{"compound": "tetragonal InZnAu₄Sr", "space_group": "I-4m2", "system": "neutral In vacancy (V_In), calculated in a cell of 28 atoms", "method": "DFT-HSE06", "DOS near EF (about ±0.4 eV) [states/eV per atom]": 0.271}
{"compound": "trigonal MnTlAsI₆", "space_group": "P312", "system": "(11-20) slab, thickness t = 11.0 Å", "method": "DFT-r2SCAN", "electron affinity χ [eV]": 4.15}